## Br$_{6}$Mg$_{2}$Sn, isolated sheet, -1.5% in-plane biaxial strain
HSE06@PBE results
ionization energy: 6.84 eV

## Hf$_{2}$S$_{6}$Ti, isolated sheet, +0.75% in-plane biaxial strain
DFT (PBE) results
ionization energy: 6.50 eV

## GeTe, isolated sheet
rSCAN results
ionization energy: 4.38 eV

## Bi$_{2}$InS$_{6}$Sb, isolated sheet
DFT-LDA results
remark: doubtful
ionization energy: 6.36 eV

## SSe$_{5}$Sn$_{3}$, isolated sheet, +1% in-plane biaxial strain
r2SCAN+rVV10 results
remark: doubtful
ionization energy: 6.44 eV

## HfS$_{4}$Sn, isolated sheet
DFT-LDA results
ionization energy: 6.63 eV

## Sb2Se2Te, sheet, +1.5% biaxial strain in its plane
DFT (PBE) results
remark: doubtful
ionization energy: 5.10 eV

## CdI2, sheet, +1% biaxial strain in its plane
vdW-DF2 results
ionization energy: 6.76 eV

## Bi$_{5}$SbSeTe$_{8}$, isolated sheet, uniaxial Δa/a$_{0}$ = -0.75%, with a the shortest lattice vector
DFT-LDA results
ionization energy: 5.42 eV

## BiSbS3, sheet
PBE+D3(BJ) results
ionization energy: 5.80 eV

## BN, isolated sheet
HSEsol results
ionization energy: 6.68 eV

## BSb, isolated sheet
RPBE results
ionization energy: 4.44 eV